When Ni2Se3 (P-31c) is calculated with r2SCAN+rVV10, the Drude plasma frequency for E ∥ a is 2.40 eV, the Drude plasma frequency for E ∥ b is 2.40 eV, the ωp,c is 3.21 eV and the maximum directional plasma frequency ωp,max is 3.21 eV.

When Sb4As3 (R-3m) is calculated with r2SCAN+rVV10, the Drude plasma frequency for E ∥ a is 2.01 eV, the Drude plasma frequency for E ∥ b is 2.01 eV, the ωp,c is 2.18 eV and the maximum directional plasma frequency ωp,max is 2.18 eV.

When Ag2Te3 (Fdd2) is calculated with r2SCAN+rVV10, the Drude plasma frequency for E ∥ a is 3.51 eV, the Drude plasma frequency for E ∥ b is 2.88 eV, the ωp,c is 1.96 eV and the maximum directional plasma frequency ωp,max is 3.51 eV.

When YB (R-3m) is calculated with r2SCAN+rVV10, the Drude plasma frequency for E ∥ a is 4.37 eV, the Drude plasma frequency for E ∥ b is 4.37 eV, the ωp,c is 3.30 eV and the maximum directional plasma frequency ωp,max is 4.37 eV.